Computed values

Formula  Symmetry  System  Method  Remark  Energy of formation [eV/atom]
Al$_2$Nb$_2$Ti$_3$  R$\bar{3}$m, #166  -  PBEsol  -  -0.23
Ti4Cu3  P6/mmm  -  LDA  -  -0.10
CoMn$_2$O$_6$  P$\bar{3}$1m, #162  isolated sheet, 1-layer  r²SCAN+D3(BJ)  -  -1.60
HfSe$_2$TaTe$_2$  Cm, #8  -  GAM  doubtful: it includes the strain energy of another functional's geometry  -0.29
Hf2Ta2Se2TeS5  Cm  -  r2SCAN  doubtful: it includes the strain energy of another functional's geometry  -1.29
CrIn$_2$S$_2$Se$_2$  Imma, #74  -  HSE06  doubtful: it includes the strain energy of another functional's geometry  -0.68
CdO$_3$Sr$_2$  P$\bar{3}$m1, #164  -  r²SCAN+rVV10  -  -2.45
Co$_2$NiSi$_4$Ti$_2$  P$\bar{3}$m1, #164  -  r²SCAN+rVV10  -  -0.53